Simulation summary

compound & space group & case & functional & remark & result \\
\hline
manganese palladium telluride (MnPdTe4) & P2/m, #10 & - & hybrid DFT (HSE06) & - & maximum site-projected spin moment 3.786 μB \\
HfScGe2Sb2 & Imma, #74 & - & DFT (r2SCAN) & - & volume 21.0 A^3/atom \\
Ta6W5Mo & Immm & - & DFT (PBEsol) & - & mean density of states in a window of roughly ±0.4 eV centred on EF 0.738 states/eV per atom \\
molybdenum aluminum carbide (Mo2AlC) & R3m, #160 & (11-20) slab, thickness t = 4.5 Å & hybrid DFT (HSE06) & - & work function φ 3.88 eV \\
Ca2AsI & R-3m & (11-20) surface, 10.8 Å film & CHGNet 0.3.0+D3(BJ) (machine-learned potential) & - & surface formation energy 0.75 J m⁻² \\
Hf3RhAu2Al3 intermetallic & P-62m, #189 & (10-10) slab, thickness t = 17.3 Å & DFT (r2SCAN) & - & mean density of states in a window of roughly ±0.2 eV centred on EF 0.440 states/eV per atom \\
Ti2NiAl3 intermetallic & P6_3/mmc, #194 & - & MS1 & doubtful & net magnetization 0.40 μB/atom \\
cotunnite HfO2 & Pnma & (010) surface, 6.6 Å film & HISS+SOC & - & ionisation energy 9.70 eV \\
Ba3Co4Ge4 & I-43m & neutral Co-on-Ge antisite, 33-atom cell & DFT (r2SCAN) & doubtful & spin polarization near the Fermi level -7.53 %; total spin moment ms of the cell 4.451 μB; maximum site-projected spin moment 1.984 μB \\
CoNiSi2 & P21 & (001) surface, 4.4 Å film & vdW-DF2 & - & work function φ 4.74 eV \\
Lu2ZrO5 & Cmcm & (001) surface, 16.1 Å film & HISS+SOC & - & ionisation energy 6.04 eV \\
Zr3Ir2RhAl3 intermetallic & P-62m, #189 & (10-10) slab, thickness t = 18.3 Å & DFT (r2SCAN) & - & work function φ 3.97 eV \\